r²SCAN+rVV10//rev-vdW-DF2 gives the reaction BN* → B* + N* on Si-terminated tetragonal WSi2(112) (remark: the same calculation in rev-vdW-DF2 missed its lab check; the surface itself rearranges) an activation barrier relative to the adsorbed reactant of 1.60 eV.
rev-vdW-DF2 gives the reaction Ir(hfac)(CO)2* → Ir(hfac)(CO)* + CO* on Ir(111) (hfac: hexafluoroacetylacetonate) (remark: this method missed its lab check) an activation barrier relative to the adsorbed reactant of 0.32 eV and a transition-state energy relative to the gas-phase reactant of -2.53 eV.
r²SCAN+rVV10//rev-vdW-DF2 predicts that the reaction SiH2I* → SiH2* + I* on Mo/Si-terminated tetragonal MoSi2(110) (remark: the same calculation in rev-vdW-DF2 missed its lab check) has an activation barrier relative to the adsorbed reactant of 0.33 eV.
RPBE//rev-vdW-DF2 gives the decomposition of surface-bound CH$_{3}$CHC(O)CHCHCHCH to surface-bound CH$_{3}$CHC(O)CHCHCHC and hydrogen adatom on Rh(111) an activation barrier relative to the adsorbed reactant of 0.43 eV.
r²SCAN+rVV10//rev-vdW-DF2 predicts that Al(Me-amd)I2(a) → AlI$_{2}$(a) + Me-amd(a) over NiAl(110) with Al/Ni termination (Me-amd: N,N'-dimethylacetamidinate) (remark: the same calculation in rev-vdW-DF2 missed its lab check) has an activation barrier relative to the adsorbed reactant of 0.36 eV and a transition-state energy relative to the gas-phase reactant of -1.54 eV.
rev-vdW-DF2 predicts that H transfer from adsorbed acac to the Ru(0001) surface to form adsorbed CH$_{3}$C(O)CHC(CH$_{2}$)O (acac: acetylacetonate) (remark: this method missed its lab check) has an activation barrier relative to the adsorbed reactant of 0.24 eV.
optB88-vdW//rev-vdW-DF2 gives the reaction N2* → 2 N* on N/Ti-terminated TiN(100) (remark: the same calculation in rev-vdW-DF2 missed its lab check; a much lower path may exist) an activation barrier relative to the adsorbed reactant of 3.60 eV and a transition-state energy relative to the gas-phase reactant of 3.08 eV.
optB88-vdW//rev-vdW-DF2 predicts that the surface reaction Ta(NH$_{2}$)I$_{3}$(a) → Ta(NH$_{2}$)I$_{2}$(a) + I(a) on the N termination of ε-TaN(10-11) (remark: the same calculation in rev-vdW-DF2 missed its lab check; further bonds break past the saddle) has an activation barrier relative to the adsorbed reactant of 0.03 eV.
RPBE//rev-vdW-DF2 gives the reaction MoO2I2* → MoO2I* + I* on Mo(110) precovered with 23.2 B per nm² (1.12 nm² cell) (remark: the path may rise further; only an estimate, as no saddle converged) an activation barrier relative to the adsorbed reactant of 0.39 eV and a transition-state energy relative to the gas-phase reactant of -0.05 eV.
RPBE//rev-vdW-DF2 predicts that dissociation of cyclic CH(SiI$_{3}$)CHCHCHCH* into (Cp)* + SiI$_{3}$* on Ni/Si-terminated NiSi(111) has an activation barrier relative to the adsorbed reactant of 0.70 eV and a transition-state energy relative to the gas-phase reactant of 0.18 eV.
optB88-vdW//rev-vdW-DF2 gives the reaction CH2OH* → CHOH* + H* on Si-terminated C54-TiSi2(111) (remark: the same calculation in rev-vdW-DF2 missed its lab check) an activation barrier relative to the adsorbed reactant of 0.93 eV.
r²SCAN+rVV10//rev-vdW-DF2 predicts that CH$_{2}$C(CH)C(CH$_{2}$)CH$_{2}$* dissociation to CH$_{2}$C(CH$_{2}$)C(CH)CH* + H* over the Ru/Si-terminated CsCl-type RuSi(110) slab (remark: the same calculation in rev-vdW-DF2 missed its lab check) has an activation barrier relative to the adsorbed reactant of 0.73 eV.
r²SCAN+rVV10//rev-vdW-DF2 gives the surface reaction Pt(CH$_{2}$)_ad → Pt_ad + CH$_{2}$_ad on PtSi(011) (Si-terminated, b < a < c axis convention) (remark: the same calculation in rev-vdW-DF2 missed its lab check; the saddle has no imaginary mode on a rigid slab) an activation barrier relative to the adsorbed reactant of 0.50 eV.
optB88-vdW//rev-vdW-DF2 gives the decomposition of surface-bound CH$_{3}$CHCH to surface-bound CH$_{3}$CCH and hydrogen adatom on W(110) (remark: the same calculation in rev-vdW-DF2 missed its lab check; the saddle is mainly another motion than the bond's breaking) an activation barrier relative to the adsorbed reactant of 0.08 eV.
RPBE//rev-vdW-DF2 predicts that the bond-breaking step that turns adsorbed CH$_{3}$CCH$_{2}$ into adsorbed CH$_{3}$CCH plus hydrogen adatom on Co/Si-terminated CoSi(100) has an activation barrier relative to the adsorbed reactant of 1.24 eV.
optB88-vdW//rev-vdW-DF2 predicts that the reaction Al(Me-amd)Cl* → AlCl* + Me-amd* on Al-terminated θ-CuAl2(001) (Me-amd: N,N'-dimethylacetamidinate) (remark: the same calculation in rev-vdW-DF2 missed its lab check; the saddle has no imaginary mode on a rigid slab) has an activation barrier relative to the adsorbed reactant of 0.58 eV.